DFT results

According to linear response in r2SCAN, AgH2Pd2 in P-3m1 has a total EPC strength of 0.48.
According to r2SCAN+rVV10, 2H-Se2W in P6_3/mmc has a heat of formation of -0.61 eV atom⁻¹. In the lab, it shows a formation enthalpy of -0.6571 eV/atom (298.15 K, third-law evaluation of vapour pressures at 1173-1423 K, uncertainty 10 kJ/mol, Knudsen effusion).
According to LDA, B3BrCd5O9 in Cm has a density ρ of 6.17 g/cm^3.
According to r²SCAN, Y2CI in P63/mmc has a density ρ of 5.79 g/cm^3, an energy of cohesion of 5.21 eV atom⁻¹ and a D(E_F) of 0.574 per eV per atom.
At the r²SCAN level, ScIr3C in Pm-3m shows a solar absorptance of a flat surface of 49 %, a negative of the ratio of the real to the imaginary part of the permittivity at 450 nm of 0.00, a spectral reflectance at 450 nm of 54 % and a reflectivity difference ΔR between polarisations at λ = 450 nm of 0 points.
According to r²SCAN, BePt2Sr2 in Immm has a density ρ of 8.56 g/cm^3, a formation energy ΔE_cp relative to the most competing phases of 83 meV per atom, an energy of cohesion of 4.48 eV atom⁻¹ and a D(E_F) of 0.49 per eV per atom.
At the r²SCAN level, CaGa2Ge2O8 in P2_1/c shows an average electron effective mass of 0.42 m_0.
According to PBEsol, Sb2SrZn in P4/nmm has a heat of formation of -0.58 eV atom⁻¹.
At the PBEsol level, PtZn6Ge in Fm-3m shows a volume per atom of 14.3 Å³ per atom.
According to r²SCAN, Cd5Sr in P6/mmm has a heat of formation of -0.25 eV atom⁻¹.
According to PBEsol, fully quasi-harmonic, NPZr2 in P6_3/mmc has a fully quasi-harmonic average linear thermal expansivity at 300 K using the PBEsol functional of 6.7 10⁻⁶/K.
According to DD-RSH-CAM with spin-orbit coupling, S3SeSnSr2 in Ama2 has an offset of the lowest direct gap above the band gap calculated with DD-RSH-CAM of 0.00 eV.
At the r²SCAN level, RbSn2Cl5 in I4/mcm shows an ε_elec from r2SCAN of 3.93.
According to PBEsol, BeO4PbSi in Cc has a density ρ of 5.97 g/cm^3.
According to r2SCAN+rVV10, Br9K2Nb3 in C2/m has a net magnetization of 0.00 μ_B/atom.
At the HSE06 level, Cs2Te2 in Pbam shows a calculated band gap of 1.83 eV.
According to r²SCAN, AgPb in P-6m2 has a net magnetization of 0.00 μ_B/atom.
At the a learned potential, on a structure that the potential relaxed and DFT didn't level, Zr4Be3Si4B in P-6m2 shows a V_MLIP (MLIP-relaxed geometry, not DFT-relaxed) of 13.93 Å³ per atom, a MLIP formation energy (MLIP-relaxed structure, no DFT relaxation) of -0.725 eV atom⁻¹ and a MLP-predicted formation energy with respect to competing phases for a structure relaxed by the MLP only, without DFT of 67 meV per atom.
According to r²SCAN, MgPd2Si in Fm-3m has a density ρ of 7.67 g/cm^3, an energy of cohesion of 4.25 eV atom⁻¹ and a D(E_F) of 0.354 per eV per atom.
At the r2SCAN+rVV10, averaged at 300 K level, Al2InP3 in Imm2 shows a direction-averaged hole mass of 0.49 m_0.
According to r²SCAN, Ca2O6PdTi in C2/m has an electronic dielectric constant of 6.48, a lowest optical phonon frequency at Γ of -191 cm⁻¹ and a highest zone-centre vibrational frequency including the LO shift of 743 cm⁻¹.
According to Boltzmann equation in PET-MAD, on a structure that the potential relaxed and DFT didn't, AsRhS in Pmn2_1 (temperature: 300) has a coherence fraction κ_C/κ_L at 300 K (MLIP, BTE) of 0.0 %, a relative weight of the four-phonon channel in the scattering of phonons that carry heat, from MLIP-based Boltzmann transport at 300 K of 3 % and a MLIP-BTE mean free path Λ_50 at 50% thermal conductivity accumulation at 300 K of 120.5 nm.
According to r2SCAN+rVV10, CuI2K in I4/mcm has a net magnetization of 0.00 μ_B/atom.
At the r²SCAN level, PbF2 in Fm-3m shows a density ρ of 7.84 g/cm^3, a formation energy ΔE_cp relative to the most competing phases of -196 meV per atom and an energy of cohesion of 4.08 eV atom⁻¹. In the lab, it shows a density of 7.66 g/cm³ (CaF2 type). In the lab, PbF2 (phase not stated) shows a cohesive energy of 244.2 kcal/mol.
According to r2SCAN+rVV10, Ba3Pb5S8 in Pmm2 has a density ρ of 6.15 g/cm^3, a formation energy ΔE_cp relative to the most competing phases of 9 meV per atom and an energy of cohesion of 4.25 eV atom⁻¹.
According to HSE06, CClFMo2 in P3m1 has a calculated min. direct gap of 0.89 eV.
According to r2SCAN+rVV10, RbBrF2 in C2/m has a net magnetization of 0.00 μ_B/atom.
At the PBE level, Ba2Au3Zn in P-6m2 shows a volume per atom of 29.1 Å³ per atom.
According to r2SCAN+rVV10, In4O7Rb2 in P-31m has a heat of formation of -1.83 eV atom⁻¹.
At the r2SCAN, of the electrons alone level, tolovkite (IrSSb) in P2_13 shows a RI of 3.820 and a Δn of 0.000.
According to r²SCAN, Ga2GeTe in P-4m2 has a density ρ of 5.33 g/cm^3, a formation energy ΔE_cp relative to the most competing phases of 11 meV per atom and an energy of cohesion of 3.18 eV atom⁻¹.
At the r²SCAN level, KNa2Tl2 in R-3m shows a volume per atom of 30.2 Å³ per atom.